Computed values

With RPBE on rescaled r2SCAN geometries, we obtain for a free-standing 1.2 nm thick (10-10) film of NbSi2 (space group P6222) (17 atomic layers, both faces Si-terminated and cut 0.66 Å above the next Si layer) (remark: not checked against measurements) an energy per atom relative to the bulk crystal at 0 K (excess atoms referenced to diamond-structure Si) of 0.267 eV per atom and a surface energy per nominal area at 0 K (excess atoms referenced to diamond-cubic Si) of 1.73 J m⁻².

Calculations on a free-standing 0.48 nm diameter [110] nanowire of OsSi (space group Pm-3m) (6 atoms per repeat, as Os3Si3) with RPBE on rescaled r2SCAN geometries (remark: not checked against measurements; partly reconstructed from the ideal cut) yield a per-atom excess energy E_exc vs. bulk (0 K) of 1.520 eV per atom and an energy relative to bulk, normalised to the nominal surface area (T = 0 K) of 2.27 J m⁻².

With PBEsol on rescaled r2SCAN geometries, we obtain for a free-standing (0001) slab, 0.52 nm thick, of Al3 Pd2 (space group P-3m1) (5 atomic layers, both faces Al-terminated and cut 1.02 Å above the next Pd layer) (remark: not checked against measurements) a per-atom excess energy E_exc vs. bulk (0 K) of 0.588 eV per atom and an energy relative to bulk, normalised to the nominal surface area (T = 0 K) of 1.54 J m⁻².

With RPBE on rescaled PBEsol geometries, we obtain for a free-standing (100) slab, 1.73 nm thick, of nickel (space group Fm-3m) (10 atomic layers) (remark: not checked against measurements) a per-atom excess energy E_exc vs. bulk (0 K) of 0.154 eV per atom and an energy relative to bulk, normalised to the nominal surface area (T = 0 K) of 1.96 J m⁻².

Calculations on a free-standing (001) slab, 1.83 nm thick, of zirconium disilicide (space group Cmcm) (10 atomic layers) with r2SCAN (remark: not checked against measurements) yield a per-atom excess energy E_exc vs. bulk (0 K) of 0.173 eV per atom and an energy relative to bulk, normalised to the nominal surface area (T = 0 K) of 1.52 J m⁻².

With r2SCAN, we obtain for a free-standing (101) slab, 0.81 nm thick, of Al3 Hf1 (space group I4/mmm) (D022 structure, 9 atomic layers, both faces Al-terminated and cut 0.90 Å above the next Al layer) (remark: not checked against measurements; partly reconstructed from the ideal cut) an energy per atom relative to the bulk crystal at 0 K (excess atoms referenced to Al metal) of 0.403 eV per atom and a surface energy per nominal area at 0 K (excess atoms referenced to Al metal) of 1.53 J m⁻².

With RPBE on rescaled r2SCAN geometries, we obtain for a free-standing (100) slab, 1.76 nm thick, of tantalum nitride (space group Fm-3m) (8 atomic layers) (remark: not checked against measurements) a per-atom excess energy E_exc vs. bulk (0 K) of 0.017 eV per atom and an energy relative to bulk, normalised to the nominal surface area (T = 0 K) of 0.23 J m⁻².